First-principles data

O6Sc2SnZn (R3)
functional: GGA-PBEsol
B_0: 169 GPa